Calculated properties

the Pt₆Cu₅Sb(001) surface (Immm, No. 71) (d_slab = 11.9 Å) was studied in r²SCAN+SOC, where its work function φ equals 5.1 eV.
the SrLaCu₂Sb₂(11-20) surface (P-3m1, No. 164) (d_slab = 6.6 Å) was studied in LDA, where its work function φ equals 3.6 eV.
the Ca₂Zn₃Al(010) surface (Cm, No. 8) (d_slab = 6.7 Å) was studied in HSE06, where its work function φ equals 3.7 eV.
Within HSE06, a slab cut parallel to the (100) plane of Ru₃CoAl₄ (~8 Å thick ({110} of the parent cubic lattice), outermost Al replaced by Ni) (remark: doubtful) is found to have a work function φ of 4.3 eV.
Within r2SCAN, the (10-10) surface of YNi2CuGa4 (R-3m) (3.5 Å film) (remark: doubtful: the cells may differ in a second way, such as a distortion that only some of them made, so their differences needn't come from the stated change) is found to have a work function φ of 4.3 eV.
the Ag₄Al₃(101) surface (I4/mmm, No. 139) (d_slab = 8.5 Å) was studied in r²SCAN+D4, where its work function φ equals 4.1 eV.
The (110) surface of Ni4CuAl3 (P4/mmm) (10.2 Å film) was studied in r2SCAN, where its work function φ equals 4.8 eV.
the Ru₂GeSi(001) surface (P2₁, No. 4) (d_slab = 4.8 Å) was studied in LDA, where its work function φ equals 4.9 eV.
Within r2SCAN, the Co₄Pt₃(100) surface (I4/mmm, No. 139) (d_slab = 4.0 Å) is found to have a work function φ of 4.6 eV.
A (0001) film of Ir (about 13 Å thick, with Pt for the outermost Ir) was studied in TASK, where its work function φ equals 5.3 eV.
the Y₃Cu₄Zn₂(010) surface (C2/m, No. 12) (d_slab = 6.4 Å) was studied in r2SCAN, where its work function φ equals 3.7 eV.
Within SOGGA, a slab cut parallel to the (010) plane of AuSn₄ (thickness of about 12 Å, with substitution of the outermost Sn by Sb) is found to have a work function φ of 4.4 eV.
the ZrTiAg(100) surface (I4mm, No. 107) (d_slab = 9.3 Å) was studied in HSE06, where its work function φ equals 3.3 eV.
The (0001) surface of Cs2TaBr6 (P-3m1) (18.8 Å film) was studied in WC, where its work function φ equals 3.4 eV.
Within r2SCAN, the (110) surface of V3W5 (P4/mmm) (8.7 Å film) is found to have a work function φ of 4.8 eV.
the WCo₂Pt(100) surface (I-4m2, No. 119) (d_slab = 3.7 Å) was studied in PBEsol+SOC (remark: doubtful: the result may owe much to the strain of another method's geometry), where its work function φ equals 4.9 eV.
Within HSE06, the BaPdZn₂(11-20) surface (R3m, No. 160) (d_slab = 4.4 Å) is found to have a work function φ of 2.4 eV.
Within HSE06, the ThPt₂B₂C(100) surface (I4/mmm, No. 139) (d_slab = 7.6 Å) is found to have a work function φ of 4.5 eV.
Within optB88-vdW, the Ta₁₀Ge₇(10-11) surface (P-31m, No. 162) (d_slab = 8.4 Å) is found to have a work function φ of 4.2 eV.
Within optB88-vdW, the SrRhAs(001) surface (P2₁3, No. 198) (d_slab = 13.0 Å) is found to have a work function φ of 3.5 eV.
A (0001) film of HfTa2Nb2 (about 10 Å thick (on the ordered crystal's own axes), with V for the outermost Ta) was studied in LDA+SOC, where its work function φ equals 4.3 eV.
Within PBEsol, the (0001) surface of Ag3Zn3In (P63/m) (4.6 Å film) is found to have a work function φ of 4.4 eV.
The (100) surface of CuSn4 (P4/nbm) (9.4 Å film) was studied in r2SCAN, where its work function φ equals 4.4 eV.
A slab cut parallel to the (11-20) plane of Au₂InSn (thickness: approx. 8 Å, indexing: ordered cell, substitution: Bi for outermost In) was studied in HSE03, where its work function φ equals 4.1 eV.